compound, space group, case, method, remark, result
monoclinic AlN5Sc2Y2, "C2/m, no. 12", "(110) surface plane, 12.1 Å film", HISS, -, electron affinity 1.88 eV
tetragonal BeLi2SiTe4, "I-4, no. 82", "Al_Be, 1 in 4", WC, -, substitution energy 0.70 eV
Zr2WSi2, P4/mbm, "(100) surface, 6.7 Å film", HSE06 hybrid DFT, doubtful: it includes the strain energy of another functional's geometry, surface energy 2.82 J/m2
rhombohedral Cd4MgSe2Te3, "R3m, no. 160", -, PET-MAD-S 1.6 (machine-learned potential), -, lowest optical phonon at the zone centre (negative if imaginary) 21.64 cm⁻¹